We ran PBE+D3 on K3Na3Cu6As4 (Cm, monoclinic) and found that its calculated bandgap energy is 0.71 eV. We ran PBE on Ge5SiN8 (F-43m, cubic) (+3% (111) biaxial strain) and found that its unit-cell parameter a is 8.368 Å, its density is 5.711 g/cm^3, its ⟨d_NN⟩ is 1.929 Å, its distance from nitrogen to the closest atom in its first coordination shell is 1.823 Å, its longest N–neighbour distance in the first coordination sphere is 2.068 Å and its strain perpendicular to the (111) plane is -0.802 %. Measurements on C (hexagonal, P63/mmc) find a density of 2.25 g/cm³ (293 K). We ran r2SCAN on BC8 carbon and found that its unit-cell parameter a is 4.472 Å, its density is 3.567 g/cm^3, its ⟨d_NN⟩ is 1.450 Å, its distance from carbon to the closest atom in its first coordination shell is 1.450 Å and its longest C–neighbour distance in the first coordination sphere is 1.630 Å. When a 2D sheet of Zr2WTiSe8 is calculated with LDA, the vacuum work function is 5.26 eV. When SnGeO4 (P21/c, monoclinic) (+1% (001) biaxial strain) is calculated with MACE-MPA-0 (machine-learned potential), the strain energy is 2.102 meV atom⁻¹ and the ⟨σ_∥⟩ (tension positive) is 2.978 GPa. We ran PET-OMat-S (machine-learned potential) on NbZr3Si4 (Pmmm, orthorhombic) and found that its lowest Γ-point phonon frequency excluding acoustic modes (imaginary reported as negative) is 46.52 cm⁻¹. We ran PBEsol on In3Al2BN6 (P31m, trigonal) and found that its hole conductivity effective mass (directional harmonic mean) is 0.381 m_e. We ran AM05 on a 2D sheet of In2Sb2S3Te2Se (at the lattice parameters of Bi2Sb2S3Te2Se) and found that its hole conductivity effective mass (directional harmonic mean) is 0.294 m_e. When Ca2CdSnCl8 (P4mm, tetragonal) is calculated with PET-MAD-S 1.6+D3(BJ) (machine-learned potential), the lowest Γ-point phonon frequency excluding acoustic modes (imaginary reported as negative) is -101.9 cm⁻¹. Measurements on Al0.5In0.5N (alloy, wurtzite, P63mc) find an optical gap of 2.56 eV (film, sputtered on sapphire, degenerate n-type 10^20-10^21 cm-3, Burstein-Moss shifted). When InAlN2 (P3m1, trigonal) (uniaxial ε_[1-100] = +2.25%, ε_⊥ = 0) is calculated with HSE06@PBE, the calculated bandgap energy is 1.98 eV. When Cs5Cd2As3 (I4/mmm, tetragonal) is calculated with MS2 (remark: doubtful: it includes the strain energy of another functional's geometry), the formation energy is -0.16 eV/atom. When B2 rhodium aluminide (Pm-3m, cubic) is calculated with LDA, the elastic stiffness constant C44 is 125.6 GPa, the Poisson's ratio (Hill) is 0.296, the polycrystalline P-wave velocity is 6.576 km/s, the S-wave velocity of the polycrystalline material is 3.542 km/s and the Θ_D (elastic) is 502.4 K.